First-principles data

Q: What does PBEsol on HSE06 geometries give for a substitutional cobalt impurity (Co_Si) in Si (elemental silicon) (charge 0, spin 1/2, about C3v symmetry, nucleus: Si with 4 Si at 2.35 to 2.38 Å, 3.81 Å from the atom with the most spin, mean of 6 alike) (remark: not fully relaxed; another electronic state than HSE06's; may be spin-contaminated; the isotropic part lacks core polarization)?
A: The isotropic ²⁹Si hyperfine coupling a is 1.46 MHz and the axial ²⁹Si hyperfine coupling b (A∥ = a + 2b) is 0.24 MHz.